CaH2O2, two-dimensional structure, +3% in-plane biaxial strain / revPBE+D3(BJ) / EA: 1.17 eV
GeCrTe3, two-dimensional structure, +0.8% in-plane biaxial strain / PBEsol / EA: 4.69 eV